Calculated properties

## monoclinic AsNb₃P₂ (Cm)
WC results
mean density of states in a window of roughly ±0.4 eV centred on E_F: 0.273 states/eV per atom

## orthorhombic InScSe₄Sn (F222)
PBE results
mean density of states in a window of roughly ±0.4 eV centred on E_F: 0.248 states/eV per atom

## tetragonal Co₃Cu₃FeNb (P4̄m2), zinc on the cobalt site (Zn_Co) (next to 4 Co, 4 Cu and 4 Nb), 8.33% Zn substitution
PBE results
mean density of states in a window of roughly ±0.4 eV centred on E_F: 0.810 states/eV per atom
spin polarisation in the vicinity of the Fermi level: -40.31 %
total spin moment m_s of the cell: 16.24 μ_B
largest atomic spin magnetic moment: 2.793 μ_B

## tetragonal NbO₆Pb₂Ti (P4/mmm), neutral oxygen vacancy defect (Vac_O) (next to 2 Nb), 30-site supercell
PBE results
mean density of states in a window of roughly ±0.4 eV centred on E_F: 0.285 states/eV per atom

## tetragonal Ba₂CaNb₄O₁₂Pb (I4/mmm)
PBE results
mean density of states in a window of roughly ±0.4 eV centred on E_F: 0.266 states/eV per atom

## trigonal LiS₆Ti₃ (P3̄m1), hafnium on the titanium site (Hf_Ti) (site 2 of 2), 1 in every 9 substituted
PBE results
remark: doubtful
mean density of states in a window of roughly ±0.4 eV centred on E_F: 0.352 states/eV per atom

## Ge2Si4C (Cm), Ga substituting for Ge (next to 2 Ge and 2 Si), 8.33% Ga
LDA results
mean density of states in a window of roughly ±0.4 eV centred on E_F: 0.083 states/eV per atom

## C15 HfZn₂ (Fd3̄m), zirconium on the hafnium site (Zr_Hf), 1 in every 8 substituted
revPBE results
mean density of states in a window of roughly ±0.4 eV centred on E_F: 0.908 states/eV per atom

## tetragonal Ca₃Cl₂Cu₂O₄ (I4/mmm), neutral oxygen vacancy defect (Vac_O), 44-site supercell
PBE results
mean density of states in a window of roughly ±0.4 eV centred on E_F: 0.135 states/eV per atom

## delta-NW, oxygen on the nitrogen site (O_N), +0.8% equibiaxial strain parallel to (0001), O doping level 25%
LAK results
mean density of states in a window of roughly ±0.4 eV centred on E_F: 0.421 states/eV per atom

## hexagonal Al₉BaNi₂ (P6/mmm)
PBEsol results
mean density of states in a window of roughly ±0.4 eV centred on E_F: 0.349 states/eV per atom

## NaCl-type CHf, phosphorus on the carbon site (P_C), 1 in every 16 substituted
PBE results
mean density of states in a window of roughly ±0.4 eV centred on E_F: 0.152 states/eV per atom

## hexagonal N₃TaW₂ (P6̄m2), neutral nitrogen vacancy defect (Vac_N) (next to 6 W), 24-site supercell
WC results
mean density of states in a window of roughly ±0.4 eV centred on E_F: 0.294 states/eV per atom

## rhombohedral CHfNZr (R3m), neutral interstitial oxygen (Oᵢ), 28-site supercell
PBEsol results
mean density of states in a window of roughly ±0.4 eV centred on E_F: 0.207 states/eV per atom

## orthorhombic CCoMnTe (Pmn2₁), nitrogen on the carbon site (N_C), 1 in every 8 substituted
PBEsol results
mean density of states in a window of roughly ±0.4 eV centred on E_F: 0.618 states/eV per atom
spin polarisation in the vicinity of the Fermi level: -12.29 %
total spin moment m_s of the cell: 17.67 μ_B
largest atomic spin magnetic moment: 2.029 μ_B

## tetragonal GeRuTi (P4/nmm)
PBEsol results
mean density of states in a window of roughly ±0.4 eV centred on E_F: 0.550 states/eV per atom

## Ti2SiGe (C2/m), neutral Si-on-Ti antisite, 28-atom cell
r2SCAN+rVV10 results
mean density of states in a window of roughly ±0.4 eV centred on E_F: 0.542 states/eV per atom

## Se₆SnTaZr, two-dimensional crystal
LDA results
mean density of states in a window of roughly ±0.4 eV centred on E_F: 0.307 states/eV per atom

## tetragonal Ag₂Ge₂Sr (I4/mmm), barium on the strontium site (Ba_Sr), 1 in every 5 substituted
r2SCAN results
mean density of states in a window of roughly ±0.4 eV centred on E_F: 0.318 states/eV per atom

## trigonal CGe₃ (P3m1), neutral interstitial hydrogen (Hᵢ), 36-site supercell
PBE results
mean density of states in a window of roughly ±0.4 eV centred on E_F: 0.205 states/eV per atom

## A15 GaNb₃, neutral interstitial hydrogen (Hᵢ), 32-site supercell
r2SCAN results
mean density of states in a window of roughly ±0.4 eV centred on E_F: 1.106 states/eV per atom

## monoclinic N₆NbTa₅ (Cm), neutral tantalum vacancy defect (Vac_Ta) (site 1 of 4), 24-site supercell
PBE results
mean density of states in a window of roughly ±0.4 eV centred on E_F: 0.273 states/eV per atom

## monoclinic PdPtSi₂ (P2₁/m), germanium on the silicon site (Ge_Si) (site 1 of 2), -3% biaxial strain in the (010) plane (indexed on the ordered cell), 6.25% Ge doping
PBEsol results
mean density of states in a window of roughly ±0.4 eV centred on E_F: 0.230 states/eV per atom

## orthorhombic GeScSi (F222)
PBE results
mean density of states in a window of roughly ±0.4 eV centred on E_F: 0.437 states/eV per atom

## tetragonal GeHf₂ (I4/mcm), neutral hafnium vacancy defect (Vac_Hf), 24-atom supercell at -2% (001) epitaxial strain
PBE results
mean density of states in a window of roughly ±0.4 eV centred on E_F: 0.678 states/eV per atom

## trigonal C₂SiTa (P3m1), neutral silicon vacancy defect (Vac_Si), 36-site supercell
vdW-DF-cx results
mean density of states in a window of roughly ±0.4 eV centred on E_F: 0.331 states/eV per atom

## ZrTa3Si2 (Pmc21), neutral Ta vacancy (next to 4 Si, 7 Ta and 4 Zr), 24-atom cell
PBE results
mean density of states in a window of roughly ±0.4 eV centred on E_F: 0.567 states/eV per atom

## ZrCo2 (Fd-3m), Nb substituting for Zr, 1 in 8
revPBE results
mean density of states in a window of roughly ±0.4 eV centred on E_F: 1.222 states/eV per atom

## rock-salt VC (Fm-3m), neutral H interstitial, 32-atom cell
revTPSS results
mean density of states in a window of roughly ±0.4 eV centred on E_F: 0.489 states/eV per atom

## rhombohedral ordered In₀.₅Ga₀.₅Te (R3̄m), cadmium on the indium site (Cd_In), 1 in every 13 substituted
PBEsol results
mean density of states in a window of roughly ±0.4 eV centred on E_F: 0.387 states/eV per atom

## Si5GeC2Sn2 (Imm2)
PBEsol results
remark: doubtful
mean density of states in a window of roughly ±0.4 eV centred on E_F: 0.228 states/eV per atom

## cubic CHf₄N₃ (Pm3̄m), neutral hafnium vacancy defect (Vac_Hf) (next to 6 N), 32-site supercell
r2SCAN results
mean density of states in a window of roughly ±0.4 eV centred on E_F: 0.207 states/eV per atom